Simulation summary

Q: What does rev-vdW-DF2 give for CH₃CH(CH₃)NC(CH₂)NCH(CH₃)CH₃(ads) on CoSi₂(111) with Si termination?
A: The shortest bond from adsorbate N to surface Si is 1.80 Å, the shortest bond from adsorbate N to surface Co is 2.13 Å, the longest C-C bond length within the adsorbate is 1.53 Å and the longest C-N bond length within the adsorbate is 1.52 Å.